According to PBEsol ΔSCF on HSE06 geometries, a Si atom (bonded to 4 O at 1.61 to 1.62 Å; 2.6 Å from the defect's centre; 2.7 Å into the amorphous SiO2 from the Si/SiO2 interface at the channel's lower face) at an O vacancy (charge 0; 2.5 Å into the amorphous SiO2 from the Si/SiO2 interface at the channel's lower face) in a stack of HfO2/SiO2 on Si(001) (remark: atoms' shifts narrowly missed their lab check; one small model of the interface; atoms move off their sites; the frozen core made Si's shifts 12% too large in test molecules; includes this model's interface dipole) has a Si 2p core-level shift relative to the mean binding energy inside defect-free Si of 3.64 eV, an initial-state Si 2p CLS vs. the mean line of the defect-free Si interior of 1.67 eV and a final-state relaxation part of the Si 2p chemical shift vs. the average line inside defect-free silicon of 1.97 eV.
At the HSE06 ΔSCF level, a Si atom (bonded to 2 O at 1.62 to 1.79 Å and 2 C at 1.82 to 1.83 Å; 1.7 Å from the defect's centre; 0.8 Å into the 4H-SiC from the interface) at a C vacancy (charge +2; 0.8 Å into the 4H-SiC from the interface) in a stack of SiO2 layer on the 4H-SiC(11-20) surface (remark: atoms' shifts narrowly missed their lab check; one small model of the interface; atoms move off their sites; the frozen core made Si's shifts 12% too large in test molecules) shows a Si 2p XPS peak shift toward higher binding energy relative to the mean line inside defect-free 4H-SiC of 2.67 eV.
According to PBEsol ΔSCF on HSE06 geometries, a Si atom (bonded to 1 S at 2.18 Å and 3 Si at 2.33 to 2.41 Å; bonded to the added S; 0.8 Å into the Si from the interface) at a Si dangling bond (backed by three Si, a model of the Pb1 centre) with added S (charge +1; at the interface) in a stack of Si(001) with an overlayer of SiO2 (remark: atoms' shifts narrowly missed their lab check; one small model of the interface; the frozen core made Si's shifts 12% too large in test molecules) has a Si 2p core-level shift (CLS) referenced to the same atom in the defect-free cell of 0.55 eV, an initial-state term of ΔEB(Si 2p) relative to the same atom in the defect-free model of 0.80 eV and a final-state relaxation contribution to the Si 2p BE shift vs. the same atom with no defect of -0.25 eV.